Computed values

formula  case  method  remark  result
amorphous SiO2 with 4.1 OH per nm²  reaction O-[C5H13O2Si]* + RuCp2 → O-Ru(C5H5)* + [C5H13O2Si]C5H5 (RuCp2 = bis(cyclopentadienyl)ruthenium) at a full inhibitor layer of trimethoxy(propyl)silane (bound by Si(nPr)(OMe)3 + H* → SiC5H13O2* + CH4O; 2.8 per nm²), 1.45 nm² cell  rev-vdW-DF2//r2SCAN+rVV10  not checked against measurements; from a constrained structure, not a true saddle; one patch of a glass that a learned potential made; the slab has a lower form  ΔETS (vs. separated reactants) 4.82 eV; transition-state energy relative to the adsorbed state 5.30 eV
W (110), bare  reaction MoOCl4 → MoOCl3* + Cl* at a full inhibitor layer of (dimethylamino)trimethylsilane (bound by SiMe3(NMe2) → SiC5H14N* + ½ H2; 2.0 per nm²), less one molecule per cell,, supercell area of 1.48 nm²  rev-vdW-DF2//r2SCAN+rVV10  not checked against measurements; its electronic state is in doubt  ΔETS (vs. separated reactants) -6.10 eV
amorphous HfO2 with 6.7 OH per nm²  reaction [C4H10O3P]* + Ru(tmm)(CO)3 → [C4H10O3P]Ru(tmm)(CO)2* + CO (Ru(tmm)(CO)3 = tricarbonyl(trimethylenemethane)ruthenium) at a full inhibitor layer of butylphosphonic acid (bound by BuPO3H2 + OH* → PC4H10O3* + H2O; 3.3 per nm²), less one molecule per cell,, 1.19 nm² cell  HSE06-D3(BJ)//r2SCAN+rVV10  not checked against measurements; an unconfirmed saddle; one patch of a glass that a learned potential made  ΔETS (vs. separated reactants) 0.97 eV; transition-state energy relative to the adsorbed state 1.83 eV
amorphous Al2O3 with 7.2 OH per nm²  reaction O-H* + MoCl5 → O-MoCl4* + HCl at a full inhibitor layer of ethanethiol (bound by EtSH + OH* → C2H5S* + H2O; 4.5 per nm²), less one molecule per cell,, 1.11 nm² cell  r2SCAN+rVV10  not checked against measurements; one patch of a glass that a learned potential made; the slab has a lower form  ΔETS (vs. separated reactants) -0.68 eV; transition-state energy relative to the adsorbed state 0.81 eV; ETS(inhibited) − ETS(uninhibited), each at its best site 0.63 eV; reaction energy with the products still adsorbed, referenced to the separated reactants -1.43 eV; reaction energy including product desorption, relative to the separated reactants -1.14 eV
amorphous Si3N4, surface groups: 4.3 NH2/nm² + 4.3 NH/nm²  reaction [C2H3O2]* + Ru(cymene)(chd) → [C2H3O2]Ru(cymene)* + chd (Ru(cymene)(chd) = (1,3-cyclohexadiene)(p-cymene)ruthenium) at a full inhibitor layer of acetic acid (bound by AcOH + NH2* → C2H3O2* + NH3; 4.3 per nm²), less one molecule per cell,, supercell area of 1.16 nm²  ωB97M-V//r2SCAN+rVV10  not checked against measurements; from a constrained structure, not a true saddle; its edge-sharing tetrahedra may be unusually reactive; one patch of a glass that a learned potential made; the slab has a lower form; the true top may be higher  ΔETS (vs. separated reactants) 2.24 eV; transition-state energy relative to the adsorbed state 3.51 eV
amorphous WO3 with 4.1 OH/nm² (model of the native oxide on W)  reaction O-H* + MoO2Cl2 → O-MoO2Cl* + HCl at a full inhibitor layer of ethanol (bound by EtOH + OH* → C2H5O* + H2O; 3.4 per nm²), supercell area of 1.46 nm²  optB88-vdW//r2SCAN+rVV10  not checked against measurements; one patch of a glass that a learned potential made  ΔETS (vs. separated reactants) 0.23 eV; transition-state energy relative to the adsorbed state 1.05 eV; ETS(inhibited) − ETS(uninhibited), each at its best site 0.50 eV; reaction energy with the products still adsorbed, referenced to the separated reactants -0.16 eV; reaction energy including product desorption, relative to the separated reactants 0.19 eV
hydrogenated amorphous silicon carbonitride (SiCN:H) with 39% H (modelled as Si36N22C28H54)  reaction Si-CH3 + H2 → Si-H + CH4 of one molecule with one Si-CH3 bond, at one 1.85 Å bond picked for a low product, with the attacked Si bonded to 2 N and 2 C, and the leaving C to 3 H and 1 Si at angles of 108°, 110° and 114° to the bond  r2SCAN on r2SCAN+rVV10 geometries  barely checked against measurements; the glass is a bond-switching model; other bonds change too; probably about 0.2 eV too low, to judge by coupled cluster on molecules  transition-state energy relative to the gas-phase molecule and pristine glass 2.88 eV; energy barrier relative to the most stable pre-reaction complex at the bond 2.85 eV
amorphous Ta2O5 with 4.7×10¹⁴ OH/cm²  reaction HfCpCl3 → Hf(C5H5)Cl2* + Cl* (HfCpCl3 = trichloro(cyclopentadienyl)hafnium), supercell area of 1.27 nm²  r2SCAN+rVV10  this method missed its lab check on barriers; one patch of a glass that a learned potential made; the saddle may be that of another motion; the slab has a lower form  ΔETS (vs. separated reactants) -1.05 eV
Ru (0001), bare  reaction Ru(EtCp)2 → C14H17Ru* + H* (by C-H scission; Ru(EtCp)2 = bis(ethylcyclopentadienyl)ruthenium) at a full inhibitor layer of ethanethiol (bound by EtSH → C2H5S* + ½ H2; 6.3 per nm²), supercell area of 1.57 nm²  optB88-vdW//r2SCAN+rVV10  not checked against measurements; a higher saddle may lie on the way; an unconfirmed saddle  ΔETS (vs. separated reactants) 2.15 eV; transition-state energy relative to the adsorbed state 3.02 eV; ETS(inhibited) − ETS(uninhibited), each at its best site 3.83 eV
bare TiN(100) slab  reaction [C6H6N]* + SiH2I2 → I* + [C6H6N]SiH2I* at a full inhibitor layer of aniline (bound by aniline → C6H6N* + ½ H2; 4.5 per nm²), less one molecule per cell,, supercell area of 1.78 nm²  rev-vdW-DF2//r2SCAN+rVV10  not checked against measurements  ΔETS (vs. separated reactants) 0.55 eV; transition-state energy relative to the adsorbed state 1.24 eV
amorphous SiBCN with 8% H (modelled as Si28B24N54C8H10)  reaction Si-N + NH3 → Si-NH2 + H-N of one molecule with one Si-N bond, at one 1.84 Å bond picked for a low transition state and for a low product, with the attacked Si bonded to 4 N, and the leaving N to 3 Si at angles of 108° and 129° to the bond  PBE0-D3(BJ) on r2SCAN+rVV10 geometries  barely checked against measurements; the glass is a bond-switching model; this glass's gap and easiest reactions may be those of defects; probably about 0.2 eV too low, to judge by coupled cluster on molecules  transition-state energy relative to the gas-phase molecule and pristine glass -0.74 eV; energy barrier relative to the most stable pre-reaction complex at the bond 0.64 eV
Cu (111), bare  reaction HfCl4 → HfCl3* + Cl* at a full inhibitor layer of hexafluoroacetylacetone (enol) (bound by Hhfac → C5HO2F6* + ½ H2; 2.7 per nm²), supercell area of 1.48 nm²  optB88-vdW//r2SCAN+rVV10  not checked against measurements; the inhibitors move aside, over an unknown barrier; the top may be a constrained point on the way into the layer  ΔETS (vs. separated reactants) 0.50 eV; ETS(inhibited) − ETS(uninhibited), each at its best site 1.21 eV